compound; space group; method; AFQMC correction to the cohesive energy [eV/atom]
monoclinic aluminium niobate; -; AFQMC on cohesion (against r²SCAN); 0.00
β-B2O3; Cmc21; AFQMC on cohesion (against r²SCAN); -0.06
cadmium silicon diphosphide (CdSiP2); I-42d, #122; AFQMC on cohesion (against r²SCAN); 0.08
chalcopyrite CuBSe2; I-42d, #122; AFQMC on cohesion (against r²SCAN); 0.00
Ba1 Li2 Te2; P-3m1, #164; AFQMC on cohesion (against r²SCAN); 0.04
Na2 O6 Si1 Te1; R3, #146; AFQMC on cohesion (against r²SCAN); -0.01
chalcopyrite MgSnP2; -; AFQMC on cohesion (against r²SCAN+rVV10); -0.07
Li2CaSiO4; I-42m; AFQMC on cohesion (against r²SCAN+rVV10); -0.10
Ga1 P1 S1 Zn1; Pmm2, #25; AFQMC on cohesion (against r²SCAN); 0.05
hydrophilite (calcium dichloride); -; AFQMC on cohesion (against r²SCAN); -0.02
O2 Rb1 Tl1; R-3m, #166; AFQMC on cohesion (against r²SCAN); 0.09
lithium trichlorostannate (LiSnCl3); R3c, #161; AFQMC on cohesion (against r²SCAN+rVV10); 0.02